Compound  Space group  System  Method  Remark  Result
Ge1 Si5  Imm2  (100) face, 3.9 Å film, hydrogen-capped  DFT-r2SCAN  -  surface energy relative to the bulk and H2 molecules 0.162 J/m²
CdAl2SO3  R-3m  Ag substituting for Cd, 1 in 4  DFT-HSE06  -  computed widest gap near the Fermi level 1.665 eV; computed gap between filled and empty levels 0.627 eV; net spin moment of the cell 0.979 μB; largest spin moment on one atom 0.281 μB
ordered Ga₀.₈Al₀.₂P  R3m  (112̄0) face, 7.6 Å film  revPBE  -  electron affinity 3.9 eV
HfSi  -  (100) film, about 10 Å thick  DFT-PBEsol  -  lattice constant a 3.758 Å; lattice constant b 5.201 Å; mean distance to the nearest neighbour 2.539 Å; height between the outermost atoms 8.636 Å
InAlO3  R3c  -  DFT-PBEsol  -  static dielectric constant 13
β-TiCl3  P63/mcm  Zr substituting for Ti, 25% Zr  PBE+D3(BJ)  doubtful  density of states within about 0.4 eV of the Fermi level 0.450 states/eV per atom
Al8 Co4 Ni1 Pt2 Ti1  Imm2  -  DFT-r2SCAN  doubtful: it includes the strain energy of another functional's geometry  formation energy -0.6 eV per atom
β-Nb₂N  -  point defect V_N× (site 2 of 2), 27-atom cell, Nb-rich  DFT-PBEsol  -  formation energy 1.0 eV
ordered Zr₀.₅Ti₀.₅Si₂  Amm2  (010) face, 5.4 Å film  DFT-PBEsol  -  surface energy 2.2 J/m²
ordered Mg₀.₅Zn₀.₅Se  P3m1  (112̄0) face, 4.1 Å film  SevenNet-l3i5 (machine-learned potential)  -  surface energy 0.3 J/m²
Co4 Ir1  C2/m  (001) face, 10.7 Å film  DFT-PBE  -  surface energy 2.6 J/m²
Cu1 Sb1 Sr1  P6₃/mmc  point defect V_Sb×, 24-atom cell, from the pure elements  DFT-PBEsol  -  formation energy 3.6 eV